DFT results

r2SCAN shifted to the HSE06 gap run on Fr2PdF4 in P4/mmm finished: threshold energy for direct absorption of 1 per micrometer = 6.60 eV, calculated absorption onset energy minus bandgap = 2.44 eV, threshold energy for direct absorption of 10 per micrometer = 6.78 eV, direct optical absorption coefficient α at λ = 589 nm = 0.00 per μm, ideal solar conversion efficiency of a 0.5 micron thick PV cell without phonon-assisted absorption = 0.0 %
r2SCAN+U+rVV10 shifted to the HSE06 gap run on CrF5 in Pbcm finished: threshold energy for direct absorption of 1 per micrometer = 3.46 eV, calculated absorption onset energy minus bandgap = 0.35 eV, threshold energy for direct absorption of 10 per micrometer = 4.88 eV, direct optical absorption coefficient α at λ = 589 nm = 0.00 per μm, ideal solar conversion efficiency of a 0.5 micron thick PV cell without phonon-assisted absorption = 0.8 %
r2SCAN+rVV10 shifted to the HSE06 gap run on monoclinic C13H20O2 in Cc finished: threshold energy for direct absorption of 1 per micrometer = 5.76 eV, calculated absorption onset energy minus bandgap = 0.00 eV, threshold energy for direct absorption of 10 per micrometer = 5.77 eV, direct optical absorption coefficient α at λ = 589 nm = 0.00 per μm, ideal solar conversion efficiency of a 0.5 micron thick PV cell without phonon-assisted absorption = 0.0 %
r2SCAN+U shifted to the HSE06 gap run on fresnoite-type Ba2VSi2O8 finished: threshold energy for direct absorption of 1 per micrometer = 5.39 eV, calculated absorption onset energy minus bandgap = 1.26 eV, threshold energy for direct absorption of 10 per micrometer = 7.02 eV, direct optical absorption coefficient α at λ = 589 nm = 0.00 per μm, ideal solar conversion efficiency of a 0.5 micron thick PV cell without phonon-assisted absorption = 0.0 %
r2SCAN shifted to the HSE06 gap run on monoclinic Pb(N3)Cl in P2_1/m finished: threshold energy for direct absorption of 1 per micrometer = 3.84 eV, calculated absorption onset energy minus bandgap = 0.02 eV, threshold energy for direct absorption of 10 per micrometer = 3.87 eV, direct optical absorption coefficient α at λ = 589 nm = 0.00 per μm, ideal solar conversion efficiency of a 0.5 micron thick PV cell without phonon-assisted absorption = 0.2 %
r2SCAN+rVV10 shifted to the HSE06 gap run on hexagonal BBr3 in P6_3/m finished: threshold energy for direct absorption of 1 per micrometer = 5.18 eV, calculated absorption onset energy minus bandgap = 0.37 eV, threshold energy for direct absorption of 10 per micrometer = 5.24 eV, direct optical absorption coefficient α at λ = 589 nm = 0.00 per μm, ideal solar conversion efficiency of a 0.5 micron thick PV cell without phonon-assisted absorption = 0.0 %
r2SCAN shifted to the HSE06 gap run on monoclinic NaErSi2O6 in C2/c (remark: 4f levels left out) finished: threshold energy for direct absorption of 1 per micrometer = 7.35 eV, calculated absorption onset energy minus bandgap = 0.56 eV, threshold energy for direct absorption of 10 per micrometer = 8.23 eV, direct optical absorption coefficient α at λ = 589 nm = 0.00 per μm, ideal solar conversion efficiency of a 0.5 micron thick PV cell without phonon-assisted absorption = 0.0 %
r2SCAN shifted to the HSE06 gap run on BaAlNbO5 in C2/c finished: threshold energy for direct absorption of 1 per micrometer = 4.68 eV, calculated absorption onset energy minus bandgap = 0.19 eV, threshold energy for direct absorption of 10 per micrometer = 5.00 eV, direct optical absorption coefficient α at λ = 589 nm = 0.00 per μm, ideal solar conversion efficiency of a 0.5 micron thick PV cell without phonon-assisted absorption = 0.0 %